Calculated properties

With HSE06, we obtain for In3Al4P4As3 [No. 160] a volume of 23.6 Å³ per atom.
With WC, we obtain for Cd3In [Pm-3m] (+0.8% biaxial strain in the (001) plane) (remark: without LO-TO splitting) a highest Γ-point phonon frequency of 133 1/cm.
With r²SCAN-L, we obtain for HfTaSnSe6 [No. 8] (at 4.5 GPa) a theoretical band-gap energy of 0.00 eV.
With LDA, we obtain for Sr4CrFeO6 [C2/m] (-1.6% uniaxial strain along [001]) a maximum site-projected spin moment of 3.280 μB.
Calculations on UCoP2 [No. 129] (+3% uniaxial strain along [001]) with r2SCAN (remark: doubtful) yield a volume of 16.3 Å³ per atom.
Calculations on C5H4N2O2 [No. 11] with HSE06+D3(BJ) (remark: doubtful: it includes the strain energy of another functional's geometry) yield an enthalpy of formation of -0.32 eV/atom.
Calculations on LiYbGa [No. 187] with MACE-MPA-0 (machine-learned potential) yield a Voigt–Reuss–Hill shear modulus of 16.39 GPa, an aggregate Young's modulus Y (VRH) of 41.85 GPa, an elastic stiffness constant C11 of 54.78 GPa, an elastic stiffness constant C12 of 19.48 GPa, an elastic stiffness constant C13 of 19.24 GPa and an elastic stiffness constant C33 of 55.99 GPa.
Calculations on Au2InSb [P4/mmm] with RPA@r²SCAN yield an enthalpy of formation of -0.06 eV/atom.
Calculations on ordered Ga0.5Al0.5Se [No. 140] with SCAN+rVV10 yield a theoretical band-gap energy of 0.25 eV.
With MACE-MPA-0 (machine-learned potential), we obtain for Ti2FeIr2CuGa2 [No. 115] an enthalpy of formation of -0.52 eV/atom.
With PBEsol, we obtain for PtCuAl6 [No. 123] (at 6 GPa) a DOS near EF (about ±0.2 eV) of 0.353 states/eV per atom.
Calculations on β1-Cu3Al (+1.5% biaxial strain in the (110) plane, other dimensions held) with LDA yield a DOS near EF (about ±0.2 eV) of 0.269 states/eV per atom and an average band velocity magnitude at EF of 11.82 10⁵ m/s.
With MS0, we obtain for ordered In1.5Al0.5O3 [No. 36] (on the lattice of Lu3AlO6) a theoretical band-gap energy of 0.54 eV.
With PET-OMat-S (machine-learned potential), we obtain for RuNiAl [P3m1] an elastic stiffness constant C44 of 75.54 GPa, a Poisson's ratio (Hill) of 0.304, a polycrystalline longitudinal elastic wave velocity vl of 5.970 km/s, a polycrystalline shear wave velocity of 3.166 km/s and a Debye characteristic temperature from elastic data of 444.8 K.
With PBEsol, we obtain for HfCrRuAl [No. 216] (spins up-up-down-down) a net magnetic moment μ of 0.00 μB per atom.
Calculations on La2Mg5Si3 [No. 99] with r2SCAN yield a DOS near EF (about ±0.2 eV) of 0.361 states/eV per atom.
With PBEsol, we obtain for Li2BaSiO4 [I-42m] (-2% biaxial strain in the (100) plane) a conduction-band effective mass of 0.54 m0.
With HSE06+BSE, we obtain for CuGaC4N4 [No. 215] an exciton binding energy (lowest direct state) of 1.733 eV, a lowest optically allowed excitonic transition energy of 3.078 eV and a real part of the complex refractive index at 589 nm with excitonic effects of 1.868.
With MACE-MPA-0 (machine-learned potential), we obtain for Fe8Ag [No. 139] a Voigt–Reuss–Hill shear modulus of 69.30 GPa, an aggregate Young's modulus Y (VRH) of 182.2 GPa, an elastic stiffness constant C11 of 219.8 GPa, an elastic stiffness constant C12 of 137.0 GPa, an elastic stiffness constant C13 of 138.8 GPa and an elastic stiffness constant C33 of 206.3 GPa.
Calculations on PdCu2Li2 [No. 166] with r²SCAN+D3(BJ) yield a DOS near EF (about ±0.2 eV) of 0.244 states/eV per atom.
Calculations on Sb7GaP2As6 [Pmm2] with r2SCAN yield a volume of 28.8 Å³ per atom.
Calculations on C14F8S2 [No. 14] with rVV10 yield a lowest q = 0 optical phonon frequency ν_opt (minus sign if imaginary) of 28.70 1/cm.
With AK13, we obtain for RbMgBiCl6 [No. 149] (remark: doubtful) a conduction-band effective mass of 5.53 m0.
Calculations on NbVN2 [No. 25] (+1% uniaxial strain along [010]) with r2SCAN yield a cell length a of 2.767 Å, a cell length b of 2.889 Å, a unit cell dimension c of 4.908 Å, a ρ_calc of 7.276 g/cc, a ⟨dNN⟩ of 2.132 Å and a minimum distance from N to its nearest neighbors of 2.106 Å.
Calculations on MgB2O4 [I4/m] with PBEsol yield a conduction-band effective mass of 0.60 m0.
Calculations on InSbSeTe2 [No. 160] with r²SCAN+D3(BJ) yield a theoretical band-gap energy of 0.36 eV.
With HISS, we obtain for BaAgAl2 [No. 166] a theoretical band-gap energy of 0.00 eV.
With DD-r²SCANH, we obtain for MgY2Te4 [No. 166] (on the lattice of MgBi2Te4) a theoretical band-gap energy of 2.02 eV.
With PBEsol, we obtain for CoPt2Ni5 [No. 139] (-0.75% uniaxial strain along [001]) a DOS near EF (about ±0.2 eV) of 1.377 states/eV per atom, a near-EF spin polarization of -67.03 %, a maximum site-projected spin moment of 1.863 μB, a strain energy of 0.244 meV/atom and a uniaxial stress σ (positive in tension) of -1.001 GPa.
With r2SCAN, we obtain for TiPdGe [P-6m2] a polycrystalline longitudinal elastic wave velocity vl of 5.476 km/s, a polycrystalline shear wave velocity of 2.774 km/s and a Debye characteristic temperature from elastic data of 372.3 K.
Calculations on Y2Si2O7 (yttrium pyrosilicate) [No. 12] (on the lattice of La2Si2O7) with AM05 yield a theoretical band-gap energy of 4.28 eV.
With HSE06, we obtain for ordered Ba0.75Ca0.25Te0.5Se0.5 [No. 44] an enthalpy of formation of -2.07 eV/atom.